First-principles data

We ran DFT-r2SCAN on tetragonal MgCdPbZnSe4 (I-4, No. 82) (+2% strain applied along the [110] axis) and found that its lowest optical phonon frequency at Γ (imaginary shown as negative) is 40.91 cm-1, its average electronic part of the relative permittivity is 6.306 and its isotropically averaged refractive index n(λ → ∞) is 2.511.

When monoclinic NbVB8 (C2/m, No. 12) (under 12 GPa pressure) is calculated with CHGNet 0.3.0 (machine-learned potential) (remark: without LO-TO splitting), the highest optical phonon frequency at Γ is 921 cm-1.

When monoclinic Y4S4TeSe (C2/m, No. 12) is calculated with PET-OMat-S (machine-learned potential), the B0 is 46 GPa.

When trigonal Nb4S3Se5 (P3m1, No. 156) (+2.4% strain applied along the [1-100] axis) is calculated with r2SCAN+D3(BJ), the c is 25.23 Å, the theoretical density is 5.543 g/cm³, the mean distance to the closest neighbouring atom is 2.536 Å, the shortest Se–neighbor distance in the first coordination shell is 2.588 Å, the longest center-to-vertex distance in the Se coordination polyhedron is 2.631 Å and the average Poisson strain is -0.520 %.

When trigonal Ga4P2AsSb (P3m1, No. 156) is calculated with AM05 (remark: doubtful: it includes the strain energy of another functional's geometry), the formation energy is -0.26 eV per atom.

When trigonal Zn3S2Se (P3m1, No. 156) (under biaxial strain of +3% in the (0001) plane) is calculated with DFT-PBEsol, the lowest optical phonon frequency at Γ (imaginary shown as negative) is 58.56 cm-1, the average κL at 300 K is 13.94 W/(m K), the phonon thermal conductivity κph in the plane normal to c at 300 K is 14.71 W/(m K), the κL along the c axis at 300 K is 12.41 W/(m K) and the isotropic average of the lattice thermal conductivity tensor at 300 K in the absence of isotopic disorder is 14.52 W/(m K).

We ran DFT-r2SCAN on tetragonal Y3ScIr4 (P4/mmm, No. 123) and found that its formation energy is -0.92 eV per atom.

When tetragonal Zn4P2IBr (I-4, No. 82) is calculated with PET-OMAD-S (machine-learned potential), the formation energy is -0.42 eV per atom.

We ran PBEsol on HSE06 bands + spin-orbit coupling on orthorhombic Ga2STe2 (Imm2, No. 44) and found that its directionally averaged electron mobility at 300 K is 129.6 cm²/(V s) and its Tr(μh)/3 at T = 300 K is 81.60 cm²/(V s).

When orthorhombic Ca4AlGa3O10 (Fmm2, No. 42) is calculated with DFT-HSE06, the theoretical density is 4.245 g/cm³, the mean distance to the closest neighbouring atom is 1.945 Å, the a-axis lattice constant is 7.902 Å, the length of lattice vector b is 14.37 Å, the c is 7.667 Å and the average distance from Al to its 4 nearest neighbors is 1.780 Å.

We ran DFT-HSE06 on orthorhombic Au2AgZn (Cmmm, No. 65) and found that its formation energy is -0.14 eV per atom.

When monoclinic KNaAg2C4N4 (P2/m, No. 10) (under 4 GPa pressure) is calculated with PET-OMat-S (machine-learned potential), the V/N is 16.7 Å³/atom.

When trigonal TiSnTe4 (P3m1, No. 156) is calculated with PBEsol+DMFT, the largest lasting magnetic moment of any d shell in the paramagnetic regime is 0.127 Bohr magnetons, the largest instantaneous d-shell magnetic moment is 1.514 Bohr magnetons and the quasiparticle mass renormalization is 1.057.

When orthorhombic MgCdSTe (Pmm2, No. 25) (-4.5% (001) biaxial strain, out-of-plane dimension fixed) is calculated with DFT-r2SCAN, the mean distance to the closest neighbouring atom is 2.502 Å, the shortest Te–neighbor distance in the first coordination shell is 2.677 Å and the longest center-to-vertex distance in the Te coordination polyhedron is 2.722 Å.

When RuIrGa2 (P4/mmm) is calculated with PET-MAD-S 1.6 (machine-learned potential), the elastic stiffness c44 is 88.09 GPa, the Poisson's ratio νH in the Hill approximation is 0.297, the polycrystalline longitudinal sound velocity is 4.921 km/s, the polycrystalline transverse sound velocity is 2.644 km/s and the θD from elastic constants is 368.1 K.

When Hf2NbCN2 (Imm2) is calculated with HISS, the calculated band gap is 0.00 eV.

We ran DFT-HSE06 on orthorhombic BaSrAu2Ga2Sn4 (Amm2, No. 38) (remark: doubtful) and found that its electronic DOS in a window of about ±0.2 eV centered on the Fermi energy is 0.270 states/eV per atom.

When hexagonal Co4PtNi (P6/mmm, No. 191) (under 12 GPa pressure) is calculated with r2SCAN+rVV10, the calculated band gap is 0.00 eV.

When CsCl-type YZn is calculated with DFT-PBEsol (remark: without LO-TO splitting), the highest optical phonon frequency at Γ is 145 cm-1.

When CsHF (C2/m) is calculated with DFT-HSE06 (remark: doubtful), the harmonic mean of the directional hole effective masses is 1.876 m₀.

When trigonal B3Al3P2Sb4 (P3m1, No. 156) is calculated with DFT-r2SCAN, the electronic DOS in a window of about ±0.4 eV centered on the Fermi energy is 0.297 states/eV per atom.

We ran DFT-PBEsol on rhombohedral CaGeTe2 (R-3m, No. 166) (under 2 GPa pressure) (remark: without LO-TO splitting) and found that its highest optical phonon frequency at Γ is 207 cm-1.

We ran DFT-PBEsol on tetragonal Rb2Li2SeTe (P4mm, No. 99) and found that its calculated band gap is 2.22 eV.

When trigonal InGa5N3As3 (P3m1, No. 156) is calculated with PET-MAD-S 1.6 (machine-learned potential), the polycrystalline shear modulus in the Voigt-Reuss-Hill approximation is 41.19 GPa, the Young's modulus (Voigt–Reuss–Hill average) is 107.9 GPa, the elastic stiffness c11 is 135.8 GPa, the elastic stiffness c12 is 60.29 GPa, the elastic stiffness c13 is 67.88 GPa and the elastic stiffness c33 is 202.5 GPa.

When hexagonal MgNi2Zn3 (P6/mmm, No. 191) is calculated with DFT-r2SCAN (remark: without LO-TO splitting), the highest optical phonon frequency at Γ is 323 cm-1.

We ran r2SCAN+D3(BJ) on ZrSe2I2 (C2/m) (-1% biaxial strain in the (001) plane) (remark: without LO-TO splitting) and found that its highest optical phonon frequency at Γ is 322 cm-1.

When monoclinic ZrSn2S4Se2 (Cm, No. 8) is calculated with DFT (LDA) (remark: without LO-TO splitting), the highest optical phonon frequency at Γ is 332 cm-1.

When rhombohedral Sn7S5SeTe (R3m, No. 160) is calculated with MACE-MPA-0 (machine-learned potential), the lowest optical phonon frequency at Γ (imaginary shown as negative) is -45.53 cm-1.

We ran DFT-PBEsol on SrPb3S4 (R-3m) (+1% uniaxial strain along [1-100]) (remark: doubtful) and found that its static k value is 64.0.

When Ti6BAs2 (P-62m) is calculated with r2SCAN+rVV10, the electronic DOS in a window of about ±0.2 eV centered on the Fermi energy is 0.369 states/eV per atom.

We ran optB88-vdW on triclinic YIn2ScO6 (P1, No. 1) (remark: doubtful: it includes the strain energy of another functional's geometry) and found that its formation energy is -2.81 eV per atom.

When rhombohedral Cd5STe4 (R3m, No. 160) (+1.6% strain applied along the [1-100] axis) is calculated with DFT-PBEsol, the lowest optical phonon frequency at Γ (imaginary shown as negative) is 20.68 cm-1.